Simulation summary

tetragonal SnGeO4(100) surface (I-4m2), 7.8 Å thin film by r2SCAN → average nearest-neighbour interatomic distance 1.885 Å, height difference between the highest and lowest nuclei in the film 6.438 Å, minimum distance between any two atoms 1.744 Å
rhombohedral As2Se3 (R-3m), atomically thin sheet, 1L nanosheet by PBE+D3(BJ) → average nearest-neighbour interatomic distance 2.654 Å, geometric thickness (center to center of the outermost atoms) 6.450 Å, a-axis lattice constant 3.753 Å
InBP2 (R3m), (11-20) surface, 7.4 Å film by PBE → average nearest-neighbour interatomic distance 2.096 Å, height difference between the highest and lowest nuclei in the film 6.595 Å, minimum distance between any two atoms 1.925 Å
monoclinic Ge2SSe (P2_1/m), atomically thin sheet, 2-layer slab by rev-vdW-DF2 → average nearest-neighbour interatomic distance 2.478 Å, geometric thickness (center to center of the outermost atoms) 7.754 Å, average spacing between neighboring layers 5.211 Å
GaAlNP (P3m1), (11-20) surface, 8.9 Å film by PBE → average nearest-neighbour interatomic distance 1.999 Å, height difference between the highest and lowest nuclei in the film 8.079 Å, minimum distance between any two atoms 1.804 Å
MnRh (Pm-3m), (110) surface, 8.4 Å film by LDA → average nearest-neighbour interatomic distance 2.495 Å, height difference between the highest and lowest nuclei in the film 6.392 Å, minimum distance between any two atoms 2.440 Å
orthorhombic PdHfSi(001) surface (Pnma), 3.8 Å thin film by PBEsol → average nearest-neighbour interatomic distance 2.462 Å, height difference between the highest and lowest nuclei in the film 2.140 Å, minimum distance between any two atoms 2.358 Å
tetragonal InTlSe2(101) surface, 5.2 Å thin film by PBEsol → average nearest-neighbour interatomic distance 2.751 Å, height difference between the highest and lowest nuclei in the film 4.188 Å, minimum distance between any two atoms 2.598 Å
orthorhombic NbTiSi2(100) surface (Immm), 3.6 Å thin film by PBE → average nearest-neighbour interatomic distance 2.543 Å, height difference between the highest and lowest nuclei in the film 1.924 Å, minimum distance between any two atoms 2.534 Å
tetragonal Mg3F2Br4(100) surface (I4/mmm), 15.7 Å thin film by PBE → average nearest-neighbour interatomic distance 2.282 Å, height difference between the highest and lowest nuclei in the film 15.77 Å, minimum distance between any two atoms 1.886 Å
trigonal Al2YGe2(11-20) surface (P-3m1), 6.4 Å thin film by PBEsol → average nearest-neighbour interatomic distance 2.615 Å, height difference between the highest and lowest nuclei in the film 4.618 Å, minimum distance between any two atoms 2.533 Å
orthorhombic MgSrO2(001) surface (Pnma), 10.8 Å thin film by PBEsol → average nearest-neighbour interatomic distance 2.089 Å, height difference between the highest and lowest nuclei in the film 9.632 Å, minimum distance between any two atoms 1.874 Å
wurtzite InN(11-20) surface (P6_3mc), 7.2 Å thin film by PBE → average nearest-neighbour interatomic distance 2.123 Å, height difference between the highest and lowest nuclei in the film 5.464 Å, minimum distance between any two atoms 2.085 Å
trigonal AlGa5N6(10-10) surface (P31m), 14.3 Å thin film by r2SCAN → average nearest-neighbour interatomic distance 1.897 Å, height difference between the highest and lowest nuclei in the film 12.76 Å, minimum distance between any two atoms 1.835 Å
hexagonal MoSeTe (P6_3mc), atomically thin sheet, 2-layer slab by PBE+D3(BJ) → average nearest-neighbour interatomic distance 2.599 Å, geometric thickness (center to center of the outermost atoms) 10.11 Å, average spacing between neighboring layers 6.615 Å
CoPtGeSi (P21), (100) surface, 14.4 Å film by PBE → average nearest-neighbour interatomic distance 2.378 Å, height difference between the highest and lowest nuclei in the film 12.88 Å, minimum distance between any two atoms 2.311 Å
rhombohedral Cd2SeTe(11-20) surface (R3m), 11.1 Å thin film by PBEsol → average nearest-neighbour interatomic distance 2.641 Å, height difference between the highest and lowest nuclei in the film 9.595 Å, minimum distance between any two atoms 2.566 Å
K3P (P63/mmc), (0001) surface, 10.1 Å film by PBE → average nearest-neighbour interatomic distance 3.364 Å, height difference between the highest and lowest nuclei in the film 8.545 Å, minimum distance between any two atoms 3.312 Å
half-Heusler PtTiGe(110) surface, 4.2 Å thin film by LDA → average nearest-neighbour interatomic distance 2.432 Å, height difference between the highest and lowest nuclei in the film 2.234 Å, minimum distance between any two atoms 2.375 Å
orthorhombic Ni2Ge(010) surface, 5.7 Å thin film by PBEsol → average nearest-neighbour interatomic distance 2.360 Å, height difference between the highest and lowest nuclei in the film 4.105 Å, minimum distance between any two atoms 2.332 Å
B2 RuTi (Pm-3m), (110) surface, 10.9 Å film by PBE → average nearest-neighbour interatomic distance 2.613 Å, height difference between the highest and lowest nuclei in the film 8.727 Å, minimum distance between any two atoms 2.533 Å
rhombohedral ZnCdSeTe(11-20) surface (R3m), 6.4 Å thin film by r2SCAN → average nearest-neighbour interatomic distance 2.509 Å, height difference between the highest and lowest nuclei in the film 4.672 Å, minimum distance between any two atoms 2.378 Å
YTh3 (Pm-3m), (111) surface, 5.7 Å film by r2SCAN → average nearest-neighbour interatomic distance 3.403 Å, height difference between the highest and lowest nuclei in the film 3.191 Å, minimum distance between any two atoms 3.368 Å
tetragonal Co2SrAs2(101) surface (I4/mmm), 7.4 Å thin film by PBEsol → average nearest-neighbour interatomic distance 2.423 Å, height difference between the highest and lowest nuclei in the film 6.257 Å, minimum distance between any two atoms 2.210 Å